Calculated properties

r2SCAN+rVV10 predicts that In2MgGeN4 (Pmn21) has a theoretical density of 5.88 g/cm^3, an energy above the convex hull of competing phases of 12 meV per atom and a crystal binding energy relative to isolated atoms of 4.24 eV per atom. r2SCAN predicts that the Sm-Rh-Sn compound SmRhSn (P-62m) has a theoretical density of 9.50 g/cm^3, an energy above the convex hull of competing phases of -76 meV per atom and a DOS(EF) of 0.80 per eV per atom. r2SCAN+rVV10 gives Na2N2F (R-3m) a theoretical density of 2.45 g/cm^3, an energy above the convex hull of competing phases of 23 meV per atom, a crystal binding energy relative to isolated atoms of 3.84 eV per atom and a DOS(EF) of 0.32 per eV per atom. r2SCAN+rVV10 predicts that the Sr-Ni-Sn compound SrNi2Sn2 (P4/nmm) has a theoretical density of 7.19 g/cm^3, an energy above the convex hull of competing phases of 27 meV per atom, a crystal binding energy relative to isolated atoms of 4.16 eV per atom and a DOS(EF) of 0.56 per eV per atom. r2SCAN predicts that ordered Ga0.5Al0.5N (P3m1) has a theoretical density of 4.75 g/cm^3, an energy above the convex hull of competing phases of 9 meV per atom and a crystal binding energy relative to isolated atoms of 5.13 eV per atom. r2SCAN predicts that strontium lutetium oxide (SrLu2O4) (Cmcm) has a theoretical density of 8.45 g/cm^3, an energy above the convex hull of competing phases of 33 meV per atom and a crystal binding energy relative to isolated atoms of 6.72 eV per atom. r2SCAN predicts that CaLaNi2 (Amm2) has a theoretical density of 5.51 g/cm^3, an energy above the convex hull of competing phases of 40 meV per atom, a crystal binding energy relative to isolated atoms of 4.00 eV per atom and a DOS(EF) of 0.71 per eV per atom. r2SCAN+rVV10 predicts that ZrP2Se6 (R3) has a theoretical density of 4.26 g/cm^3, an energy above the convex hull of competing phases of -2 meV per atom and a crystal binding energy relative to isolated atoms of 3.85 eV per atom. Measurements on Mo3Si (A15, Pm-3n) find a density of 8.97 g/cm³ (from lattice constants, X-ray). r2SCAN gives molybdenum silicide (Mo3Si) (P42/nbc) a theoretical density of 8.81 g/cm^3, an energy above the convex hull of competing phases of 117 meV per atom, a crystal binding energy relative to isolated atoms of 5.60 eV per atom and a DOS(EF) of 0.50 per eV per atom. r2SCAN predicts that sodium mercury tin selenide (Na2HgSnSe4) (I-4) has a theoretical density of 4.58 g/cm^3, an energy above the convex hull of competing phases of 16 meV per atom and a crystal binding energy relative to isolated atoms of 2.75 eV per atom. r2SCAN+rVV10 predicts that potassium strontium vanadium oxide (KSrVO4) (P212121) has a theoretical density of 3.79 g/cm^3, an energy above the convex hull of competing phases of -44 meV per atom and a crystal binding energy relative to isolated atoms of 5.67 eV per atom. r2SCAN gives Mn2Cu3Sr4O4S4 (Ibam) a theoretical density of 5.11 g/cm^3, an energy above the convex hull of competing phases of 21 meV per atom, a crystal binding energy relative to isolated atoms of 4.75 eV per atom and a DOS(EF) of 0.05 per eV per atom. r2SCAN+rVV10 predicts that Li2SrBr4 (C2/m) has a theoretical density of 3.36 g/cm^3, an energy above the convex hull of competing phases of 53 meV per atom and a crystal binding energy relative to isolated atoms of 3.57 eV per atom. r2SCAN+rVV10 gives lead selenide (PbSe2) (I4/mcm) a theoretical density of 7.56 g/cm^3, an energy above the convex hull of competing phases of 30 meV per atom, a crystal binding energy relative to isolated atoms of 3.25 eV per atom and a DOS(EF) of 0.01 per eV per atom. r2SCAN predicts that the Mg-Pd-Cu compound Mg4PdCu (I422) has a theoretical density of 4.07 g/cm^3, an energy above the convex hull of competing phases of 9 meV per atom, a crystal binding energy relative to isolated atoms of 2.79 eV per atom and a DOS(EF) of 0.41 per eV per atom. r2SCAN predicts that the Ti-Mn-Ru compound Ti4MnRu3 (P4/mmm) has a theoretical density of 7.94 g/cm^3, an energy above the convex hull of competing phases of 5 meV per atom, a crystal binding energy relative to isolated atoms of 5.77 eV per atom and a DOS(EF) of 0.33 per eV per atom. r2SCAN gives strontium rhodium germanide (SrRhGe2) (Cmcm) a theoretical density of 6.60 g/cm^3, an energy above the convex hull of competing phases of 49 meV per atom, a crystal binding energy relative to isolated atoms of 4.44 eV per atom and a DOS(EF) of 0.45 per eV per atom. r2SCAN gives barium copper arsenide (BaCu2As2) (I4/mmm) a theoretical density of 6.61 g/cm^3, an energy above the convex hull of competing phases of 8 meV per atom, a crystal binding energy relative to isolated atoms of 3.73 eV per atom and a DOS(EF) of 0.48 per eV per atom. r2SCAN predicts that the Sr-Ni-Ga compound SrNi3Ga2 (P6/mmm) has a theoretical density of 7.14 g/cm^3, an energy above the convex hull of competing phases of -4 meV per atom, a crystal binding energy relative to isolated atoms of 3.96 eV per atom and a DOS(EF) of 0.25 per eV per atom. Experimentally, SeO2 (selenolite, tetragonal, P42/mbc) has a density of 4.161 g/cm³ (299 K, X-ray diffraction). r2SCAN+rVV10 predicts that beta-SeO2 (Pmc21) has a theoretical density of 4.41 g/cm^3, an energy above the convex hull of competing phases of -194 meV per atom and a crystal binding energy relative to isolated atoms of 3.55 eV per atom. r2SCAN+U gives ScV2O6 (P21/c) a theoretical density of 4.44 g/cm^3 and an energy above the convex hull of competing phases of 50 meV per atom. r2SCAN+rVV10 gives RbLaSiC4N8 (I-4) a theoretical density of 2.86 g/cm^3, an energy above the convex hull of competing phases of 34 meV per atom and a crystal binding energy relative to isolated atoms of 5.91 eV per atom. r2SCAN+rVV10 predicts that yttrium tin selenide (Y5SnSe4) (I4/m) has a theoretical density of 5.84 g/cm^3, an energy above the convex hull of competing phases of 2 meV per atom, a crystal binding energy relative to isolated atoms of 5.43 eV per atom and a DOS(EF) of 0.39 per eV per atom. r2SCAN gives Sc2Rh12P7 (P-6) a theoretical density of 8.66 g/cm^3, an energy above the convex hull of competing phases of 38 meV per atom, a crystal binding energy relative to isolated atoms of 5.57 eV per atom and a DOS(EF) of 0.59 per eV per atom.